DFT results

At the HSE level, the C–Hf complex (CN–HfAl) in w-AlN (charge +1, spin 1/2, about C3v symmetry, nucleus: Al with 4 N at 1.89 to 1.90 Å, 2.87 Å from the atom with the most spin) shows a ²⁷Al quadrupolar coupling constant of 1.77 MHz, a η of 0.00, a Voronoi atomic spin population ρ of -0.001 electrons, a spin-up minus spin-down s occupation in the atom's PAW sphere of 0.001 electrons and a N_p↑ − N_p↓ in the atom's PAW sphere of -0.002 electrons.